DFT results

Zr2TiGa2 (C2/m, #12), Mo_Ti center, 1 in 7 by r²SCAN+SOC (remark: doubtful: it includes the strain energy of another functional's geometry) → substitution energy 0.5 eV
ordered AlP0.2As0.2Sb0.6 (R3m, #160), Si_Al center (next to 3 P and 1 Sb), 1 in 20 by DFT-r2SCAN → substitution energy 2.0 eV
epsilon-indium(II) selenide (P-6m2, #187), Rh_In center (site 2 of 2), 1 in 16 by DFT (LDA) (remark: doubtful: it includes the strain energy of another functional's geometry) → substitution energy 2.2 eV
Ag3CuAl2 (P3m1, #156), Zn_Al center (site 2 of 2), 1 in 8 by DFT-PBEsol → substitution energy -0.1 eV